[r2SCAN+rVV10] H/Si(111) at a coverage of one H on every top-layer Si atom, etch step (*Si)GeH(OH)2 + HF(g) + H2O(g) → *SiH + GeHF(OH)2(g) + H2O(g) (HF breaking the last Ge-Si back bond, with H2O as the proton's relay), simulation cell of 1.15 nm²: length of the new Si-H bond in the product = 1.50 Å
[r2SCAN+rVV10] Si0.5Ge0.5(100)-(2×1), with one H on each dimer atom, etch step H(g) → H (on its neighbour Si), with the surface's Ge-Si parted (the first reaction of H• near the Ge-Si back bond of (*Si)2(*SiH)GeH), at a site where one Si atom starts bonded to Si at 2.35, Ge at 2.38, Ge at 2.40, Ge at 2.41 Å, 1.22 nm² cell (remark: one random arrangement of the alloy): length of the new Si-H bond in the product = 1.51 Å